CsLaS2 (R-3m); r2SCAN+rVV10; bulk modulus: 42 GPa